Simulation summary

* InMe3 adsorbed on AlN(10-10), with one OH on each top Al and one H on each top N, 1.08 intact molecules per nm²: rev-vdW-DF2//r2SCAN+rVV10 (remark: not checked against measurements; the surface is metastable, as it has a lower form) adsorption energy, negative when adsorption is favourable -0.78 eV
* Ge dangling bond (backed by three O) with added OH near the interface of nitrided GeO2 on Ge(001), d_int = 5.1 Å (in a-GeO2, from interface #1): HISS (remark: one site in one model; the site was built around H, so may be tight; a lower structure may be missing; not checked against measurements) OH binding energy (positive = bound) vs. the free radical, charge state 0 before and after 4.57 eV, ΔEb (positive if bound) vs. free •OH, EF = (E_VBM + E_CBM)/2 of Ge 4.57 eV, passivation energy relative to a free OH radical (positive for binding), EF at the conduction-band edge of Ge 4.35 eV